Computed values

## AgBSe2 (I-42d)
rev-vdW-DF2 results
remark: doubtful: it includes the strain energy of another functional's geometry
ΔEf: -0.04 eV/atom

## YAsO (Cm)
GGA-PBEsol results
average DOS within approximately ±0.4 eV of the Fermi level: 0.152 states/eV per atom

## (110)-oriented MoCo2Al surface (P4/mmm), 7.6 Å thick film
GGA-PBEsol results
specific surface energy: 2.93 J m⁻²

## AgCu4Sn (F-43m)
r²SCAN results
a-axis length: 6.978 Å

## Li2PbO3, (010) slab, around 14 Å in thickness
GGA-PBEsol results
a-axis length: 5.396 Å
b-axis length: 6.190 Å
average nearest-neighbor distance: 2.053 Å
height difference Δz between the highest and lowest atoms: 12.42 Å

## LaSb5O12 (R-3m), Pb atom occupying a Sb lattice site (6-fold site), substitution level 1/10
r²SCAN results
remark: doubtful
ΔE_sub: 4.33 eV

## Y2Pt3Cu (P63/mmc), La substituting for Y, 1 in 12
HSE results
average DOS within approximately ±0.4 eV of the Fermi level: 0.319 states/eV per atom

## ZrV2Ga4 (I4/mmm)
HSE results
average volume per atom: 15.2 Å3/atom

## Be12Fe (I4/mmm), Ti atom occupying a Fe lattice site, substitution level 1/4
HISS results
average DOS within approximately ±0.4 eV of the Fermi level: 0.119 states/eV per atom
spin polarization near the Fermi level: -6.72 %
net spin magnetization integrated over the cell: 7.435 μB
largest on-site spin moment: 3.121 μB

## BaSrAg2Te2F2 (P4mm), Bi substituting for Te (site 2 of 2), 1 in 8
r²SCAN results
a-axis length: 4.429 Å
cell length c: 9.811 Å
mean dopant-site bond length (CN = 4): 2.867 Å
change in cell volume per atom: 0.514 %

## (100)-oriented MgAuZn2 surface (I-4m2), 10.1 Å thick film
rev-vdW-DF2 results
work function Φ: 4.33 eV

## wurtzite MgTe (P63mc), Ir substituting for Mg, 4.17% Ir
LDA results
net spin magnetization integrated over the cell: 3 μB
largest on-site spin moment: 1.704 μB